DFT results

According to DFT (LDA), CdBa2H6 in Fm-3m (remark: without LO-TO splitting) has a highest optical phonon frequency at Γ of 1200 1/cm.
According to DFT-r2SCAN, Al4N2AsSb in Pmm2 has a lowest zone-centre optic mode frequency (negative when imaginary) of 74.40 1/cm.
According to DFT-PBEsol, Heusler InPd2Gd (+2% equibiaxial strain in (001)) has a D(E) averaged from about 0.2 eV below to about 0.2 eV above E_F of 0.593 states/eV per atom, a Fermi-surface average of v_F of 5.878 10⁵ m/s, a spin polarization ratio near the Fermi energy of -2.33 %, a maximum spin magnetic moment on a single atom of 7.001 Bohr magnetons, a strain energy of 5.157 meV/atom and a half-trace of the in-plane stress tensor (compression negative) of 2.253 GPa.
At the r²SCANh level, SnZrSr2O6 in Pm shows a calculated E_g^dir of 4.294 eV.